First-principles data

Zn2Pt9Hf [No. 123], neutral Hf(Zn), 24-atom supercell, referenced to the pure elements
functional: PET-MAD-S 1.6 (machine-learned potential)
defect formation energy: -3.1 eV

InZnNO [No. 29], neutral v(O), 32-atom supercell, referenced to the pure elements
functional: LDA
remark: doubtful: it includes the strain energy of another functional's geometry
defect formation energy: 4.7 eV

MgPb2SnTe4 [P2/m], neutral Pb vacancy (site 2 of 2), 32-atom cell, from the pure elements
functional: TM
remark: doubtful: it includes the strain energy of another functional's geometry
defect formation energy: 1.2 eV

PbCd5S3Te3 [Cm], neutral Pb-on-Cd antisite (site 4 of 5), 36-atom cell, from the pure elements
functional: r2SCAN+rVV10
defect formation energy: 0.6 eV

TiSn4S5Se5, neutral S-on-Se antisite (site 5 of 5) in a sheet, 30-atom cell, from the pure elements
functional: PBEsol
remark: doubtful: it relaxed to a cell whose proportions differ from the given one's by over 8%
defect formation energy: -0.2 eV

Sr2ZnAsBi [No. 36], neutral v(Bi), 30-atom supercell, referenced to the pure elements
functional: HSE06
remark: doubtful: it includes the strain energy of another functional's geometry
defect formation energy: 2.8 eV

CaMg3Al8 [P3m1], neutral Al vacancy (site 3 of 4), 36-atom cell, from the pure elements
functional: LDA
remark: doubtful: it includes the strain energy of another functional's geometry
defect formation energy: 0.8 eV

TeSe2, neutral v(Te) in a sheet, supercell size: 36 atoms, chemical potential limit: Se-rich
functional: PBEsol+D3
remark: doubtful: it includes the strain energy of another functional's geometry
defect formation energy: 4.0 eV

Al4Ga4As7Sb [No. 8], neutral v(Ga) (site 2 of 4), 32-atom supercell, referenced to the pure elements
functional: PBEsol
defect formation energy: 2.5 eV

LaIr2GeP [P4/nmm], neutral P vacancy, 30-atom cell, from the pure elements
functional: r²SCAN
defect formation energy: 3.1 eV

NiAgSO4F [No. 2], neutral v(Ni) (site 1 of 2), 32-atom supercell, referenced to the pure elements
functional: HSE06
remark: doubtful: it includes the strain energy of another functional's geometry
defect formation energy: 6.2 eV

Au4Tl2S3 [No. 59], neutral H(i), 36-atom supercell, referenced to the pure elements
functional: MACE-MPA-0 (machine-learned potential)
defect formation energy: 0.3 eV

Ga5AlP2Sb4 [P1], neutral P-on-Sb antisite (next to 4 Ga), 24-atom cell, from the pure elements
functional: PET-MAD-S 1.6 (machine-learned potential)
defect formation energy: -0.3 eV

Pd6FeY [No. 123], neutral v(Fe), 32-atom supercell, referenced to the pure elements
functional: r²SCAN
defect formation energy: 1.8 eV

WSi5C6 [No. 25], neutral v(C) (site 2 of 4), 48-atom supercell, referenced to the pure elements
functional: BEEF-vdW
remark: doubtful: it includes the strain energy of another functional's geometry
defect formation energy: 3.8 eV

InHS [No. 2], neutral v(In), 24-atom supercell, referenced to the pure elements
functional: r2SCAN+D3(BJ)
remark: doubtful: it includes the strain energy of another functional's geometry
defect formation energy: 3.2 eV

Zn4SnGeO8 [C2/m], neutral Sn-on-Zn antisite (6-fold site), 28-atom cell, from the pure elements
functional: MACE-MPA-0 (machine-learned potential)
defect formation energy: 2.0 eV

Ac2MgO4 [No. 139], neutral v(Mg), 35-atom supercell, referenced to the pure elements
functional: MACE-MPA-0 (machine-learned potential)
defect formation energy: 5.7 eV

HgPb2S2I2 [No. 12], neutral v(Pb), 35-atom supercell, referenced to the pure elements
functional: HSE06
remark: doubtful: it includes the strain energy of another functional's geometry
defect formation energy: 4.0 eV

AlGaMg6 [No. 123], neutral v(Al), 64-atom supercell, referenced to the pure elements
functional: r2SCAN+D3(BJ)
defect formation energy: 1.0 eV

Mo4SSe5Te2 [P1], neutral S-on-Mo antisite (site 1 of 4), 24-atom cell, from the pure elements
functional: PET-MAD-S 1.6 (machine-learned potential)
remark: doubtful: it includes the strain energy of another functional's geometry
defect formation energy: 5.1 eV

Nb2TiSb [No. 131], neutral Sb(Ti), 32-atom supercell, referenced to the pure elements
functional: PET-OMat-S (machine-learned potential)
defect formation energy: 1.0 eV

Zr2Te [No. 12], neutral v(Zr) (next to 5 Te and 8 Zr), supercell size: 36 atoms, chemical potential limit: Zr-rich
functional: PBEsol
defect formation energy: 1.9 eV

Al5GaP3As3 [No. 25], neutral v(Al) (site 1 of 5), 24-atom supercell, referenced to the pure elements
functional: HSE06
remark: doubtful: it includes the strain energy of another functional's geometry
defect formation energy: 4.9 eV

MnTlSbI6 [No. 149], neutral H(i), 27-atom supercell, referenced to the pure elements
functional: HSE06
remark: doubtful: it includes the strain energy of another functional's geometry
defect formation energy: 1.6 eV

GaIn3Sc2N6 [No. 12], neutral v(N) (next to 4 In and 2 Sc), 36-atom supercell, referenced to the pure elements
functional: HSE06
remark: doubtful: it includes the strain energy of another functional's geometry
defect formation energy: 2.4 eV

Cd3MgSe4 [No. 156], neutral v(Mg), 32-atom supercell, referenced to the pure elements
functional: LDA
remark: doubtful: it includes the strain energy of another functional's geometry
defect formation energy: 5.1 eV

Mo6TaTi2 [No. 12], neutral v(Mo) (14-fold site), 27-atom supercell, referenced to the pure elements
functional: r2SCAN+rVV10
defect formation energy: 3.8 eV

AlGa3As2Sb2 [No. 35], neutral Al(As), 32-atom supercell, referenced to the pure elements
functional: r²SCAN
defect formation energy: 2.4 eV

PdLi2Br6 [No. 162], neutral Li(i), 27-atom supercell, referenced to the pure elements
functional: r2SCAN+D3(BJ)
defect formation energy: -2.7 eV

Co3IrNb2 [No. 194], neutral v(Co), 36-atom supercell, referenced to the pure elements
functional: r²SCAN
remark: doubtful: the cells may be in different spin or electronic states, so their differences needn't come from the stated change
defect formation energy: 0.3 eV

CaAg6Al6 [C2/m], neutral Al vacancy (site 2 of 2), 26-atom cell, from the pure elements
functional: PBEsol
defect formation energy: 0.6 eV